First-principles data

gaseous MgCl
functional: PBE0-D3(BJ)
total dipole moment: 3.41 D
HOMO level: -5.79 eV
calculated frontier orbital energy gap: 2.95 eV
vibrational zero-point energy: 2.7 kJ mol⁻¹
standard entropy S° at 298 K: 234 J/(mol K)
harmonic wavenumber of the strongest infrared band: 452 cm^-1

gaseous MgH, name: magnesium monohydride
functional: ωB97M-V without VV10//ωB97X-D3(BJ)
total dipole moment: 1.55 D

gaseous CoI3
functional: PBE0-D3(BJ)
remark: a ground state's spin is unsure
total dipole moment: 1.69 D
HOMO level: -7.53 eV
calculated frontier orbital energy gap: 2.47 eV
vibrational zero-point energy: 4.8 kJ mol⁻¹
standard entropy S° at 298 K: 399 J/(mol K)
harmonic wavenumber of the strongest infrared band: 309 cm^-1

gaseous [PbH2]2
functional: PBE0-D3(BJ)
total dipole moment: 0.01 D
HOMO level: -6.52 eV
calculated frontier orbital energy gap: 4.18 eV
vibrational zero-point energy: 61.1 kJ mol⁻¹
standard entropy S° at 298 K: 327 J/(mol K)
harmonic wavenumber of the strongest infrared band: 1186 cm^-1

gaseous LaCp2(iPr)
functional: PBE0-D3(BJ)
total dipole moment: 2.65 D
HOMO level: -5.30 eV
calculated frontier orbital energy gap: 4.07 eV
vibrational zero-point energy: 677.3 kJ mol⁻¹
standard entropy S° at 298 K: 511 J/(mol K)
harmonic wavenumber of the strongest infrared band: 781 cm^-1

gaseous Pd(PF3)4
functional: PBE0-D3(BJ)
total dipole moment: 0.00 D
HOMO level: -8.03 eV
calculated frontier orbital energy gap: 6.98 eV
vibrational zero-point energy: 107.6 kJ mol⁻¹
standard entropy S° at 298 K: 642 J/(mol K)
harmonic wavenumber of the strongest infrared band: 898 cm^-1

gaseous OsO2Cl2, name: dichlorodioxoosmium
functional: ωB97M-V without VV10//ωB97X-D3(BJ)
total dipole moment: 0.49 D

gaseous SnMeCl3, name: trichloro(methyl)tin
functional: ωB97M-V without VV10//ωB97X-D3(BJ)
total dipole moment: 3.22 D

gaseous Mn(MeCp)(CO)3, name: tricarbonyl(methylcyclopentadienyl)manganese
functional: ωB97M-V without VV10//ωB97X-D3(BJ)
total dipole moment: 3.15 D

gaseous GeF(NH2)3, name: triaminofluorogermane
functional: ωB97M-V without VV10//ωB97X-D3(BJ)
total dipole moment: 0.41 D

an isolated pair of neutral Na and Fe atoms, lowest electronic state found, positive if the Fe end is positive
functional: scalar-relativistic r²SCAN
electric dipole moment μ(r = 0.45 Å): 1.78 D
electric dipole moment μ(r = 0.5 Å): 1.08 D
electric dipole moment μ(r = 0.6 Å): -0.13 D
electric dipole moment μ(r = 0.7 Å): -1.04 D
electric dipole moment μ(r = 0.8 Å): -1.92 D
electric dipole moment μ(r = 0.9 Å): -2.47 D

gaseous TaCl4(OtBu)
functional: PBE0-D3(BJ)
total dipole moment: 4.89 D
HOMO level: -8.38 eV
calculated frontier orbital energy gap: 5.32 eV
vibrational zero-point energy: 344.1 kJ mol⁻¹
standard entropy S° at 298 K: 521 J/(mol K)
harmonic wavenumber of the strongest infrared band: 1068 cm^-1